Simulation summary

Q: What does HSEsol give for a (100)-oriented surface of Ba$_2$Sr$_6$Ca intermetallic (No. 12) (slab thickness = 12.6 Å) (remark: doubtful)?
A: The density of states within about 0.2 eV of the Fermi energy is 1.266 states/eV per atom.

Q: What does HSE06+D3(BJ) give for an arsenic substitutional on selenium (AsSe) (next to 3 Ta) in Hf1 S2 Se2 Ta1 (No. 8) (1 in 12)?
A: The energy of substitution is 1.1 eV.

Q: What does r²SCAN give for a neutral Ar interstitial in Ca5P3H (P63/mcm) (36-atom cell, from the pure elements)?
A: The formation enthalpy is 3.7 eV.

Task: estimate the PBEsol+SOC result for hafnium ruthenium antimonide (HfRuSb) (No. 216).
Answer: density of states within about 0.4 eV of the Fermi energy 1.038 states/eV per atom

Q: What does GGA-PBEsol give for Zn substituting for Pt in PuPt$_2$ intermetallic (No. 227) (1-in-16 replacement)?
A: The density of states within about 0.4 eV of the Fermi energy is 2.129 states/eV per atom, the spin polarization near E$_F$ is 82.92 %, the total spin moment m$_s$ of the cell is 42.25 Bohr magnetons and the maximum local spin moment is 5.029 Bohr magnetons.

Q: What does r²SCAN give for In substituting for Si in gupeiite (triiron silicide) (25% In-doped)?
A: The density of states within about 0.4 eV of the Fermi energy is 0.719 states/eV per atom, the spin polarization near E$_F$ is -49.51 %, the total spin moment m$_s$ of the cell is 28.16 Bohr magnetons and the maximum local spin moment is 2.721 Bohr magnetons.

Task: estimate the r²SCAN result for a (100)-oriented surface of Y$_8$ZnAl$_2$ intermetallic (No. 12) (slab thickness = 8.8 Å).
Answer: computed band gap 0.0 eV

Task: estimate the rVV10 result for barium calcium lanthanum nitride (BaCaLaN$_2$) (No. 10).
Answer: density of states within about 0.4 eV of the Fermi energy 0.307 states/eV per atom